Calculated properties

Q: What does DFT (r2SCAN) give for Ga3Co (Cmmm, orthorhombic)?
A: The total magnetic moment per atom is 0.00 μ_B/atom.

Q: What does r²SCAN+rVV10 give for Mg3TeSe2 (Immm, orthorhombic)?
A: The total magnetic moment per atom is 0.00 μ_B/atom.

Q: What does rev-vdW-DF2 give for bismuth selenoiodide (Pnma, orthorhombic)?
A: The total magnetic moment per atom is 0.00 μ_B/atom.

Task: estimate the DFT (r2SCAN) result for AlMgBO4 (P21/m, monoclinic).
Answer: total magnetic moment per atom 0.00 μ_B/atom

Q: What does r²SCAN+rVV10 give for Li2Cs3Te2 (I4/mmm, tetragonal)?
A: The total magnetic moment per atom is 0.11 μ_B/atom.

Q: What does DFT (r2SCAN) give for ThPd5AgLaS8 (Pmmm, orthorhombic)?
A: The total magnetic moment per atom is 0.00 μ_B/atom.

Q: What does DFT (r2SCAN) give for Al7ZnOs5 (I4mm, tetragonal)?
A: The total magnetic moment per atom is 0.00 μ_B/atom.

Task: estimate the DFT-PBEsol result for BaLa3Cu20Au4 (Pm).
Answer: total magnetic moment per atom 0.00 μ_B/atom

Q: What does DFT (r2SCAN) give for CuNi2Fe (P4/mmm, tetragonal)?
A: The total magnetic moment per atom is 1.14 μ_B/atom.

Task: estimate the r²SCAN+rVV10 result for vanadium disulfide (P31m, trigonal) (remark: the magnetic order is undecided).
Answer: total magnetic moment per atom 0.33 μ_B/atom

Q: What does DFT (r2SCAN) give for Na2Mg5Al4P8 (P1)?
A: The total magnetic moment per atom is 0.00 μ_B/atom.

Task: estimate the r²SCAN+U result for Ba2ZnNiO5 (P-62m).
Answer: total magnetic moment per atom 0.00 μ_B/atom

Q: What does DFT (r2SCAN) give for PbTl15Au31NiSb4P28 (Pm, monoclinic)?
A: The total magnetic moment per atom is 0.00 μ_B/atom.

Q: What does DFT (r2SCAN) give for AlGaRu (I4mm, tetragonal)?
A: The total magnetic moment per atom is 0.00 μ_B/atom.

Q: What does r²SCAN+rVV10 give for Sc16Ni4KGe4Te16 (P2/m, monoclinic)?
A: The total magnetic moment per atom is 0.00 μ_B/atom.

Q: What does DFT (r2SCAN) give for SnMgAgKO4 (P21/m, monoclinic)?
A: The total magnetic moment per atom is 0.00 μ_B/atom.

Q: What does r²SCAN+rVV10 give for PtPbBr6 (C2/c, monoclinic)?
A: The total magnetic moment per atom is 0.00 μ_B/atom.

Q: What does DFT (r2SCAN) give for MgNi3In2 (P-3m1)?
A: The total magnetic moment per atom is 0.00 μ_B/atom.

Q: What does r²SCAN+rVV10 give for V2Be2O7 (C2/c, monoclinic)?
A: The total magnetic moment per atom is 0.00 μ_B/atom.

Q: What does hybrid DFT (HSE06) give for RhAlBeO4 (Pnma, orthorhombic)?
A: The total magnetic moment per atom is 0.00 μ_B/atom.

Task: estimate the r²SCANh result for VCuO4 (C2/c, monoclinic).
Answer: total magnetic moment per atom 0.00 μ_B/atom

Task: estimate the HSE06+D3 result for Cd5S5H2BrCl (Cmc21, orthorhombic).
Answer: total magnetic moment per atom 0.00 μ_B/atom

Task: estimate the DFT-PBEsol result for Th2K2O5 (C2/m, monoclinic).
Answer: total magnetic moment per atom 0.00 μ_B/atom

Q: What does r²SCAN+rVV10 give for CsKPbSnBr2Cl4 (P-1)?
A: The total magnetic moment per atom is 0.00 μ_B/atom.

Q: What does DFT (r2SCAN) give for ScCu2Al (Fm-3m)?
A: The total magnetic moment per atom is 0.00 μ_B/atom.

Task: estimate the DFT-PBEsol result for Nb4O5 (I4/m, tetragonal).
Answer: total magnetic moment per atom 0.00 μ_B/atom

Q: What does DFT (r2SCAN) give for Fe2MnMg2H10 (P1, triclinic)?
A: The total magnetic moment per atom is 0.00 μ_B/atom.

Q: What does DFT (r2SCAN) give for Sn2ZrMg2Se8 (P212121, orthorhombic)?
A: The total magnetic moment per atom is 0.00 μ_B/atom.

Q: What does r²SCAN+rVV10 give for V2Ta3AgO13 (Cm, monoclinic)?
A: The total magnetic moment per atom is 0.00 μ_B/atom.

Task: estimate the r²SCAN+rVV10 result for NbTlSe2 (P-6m2, hexagonal).
Answer: total magnetic moment per atom 0.00 μ_B/atom

Q: What does DFT (r2SCAN) give for Sc5Ti4N6 (P-1)?
A: The total magnetic moment per atom is 0.00 μ_B/atom.

Q: What does DFT (r2SCAN) give for HfTiO4 (P2/c)?
A: The total magnetic moment per atom is 0.00 μ_B/atom.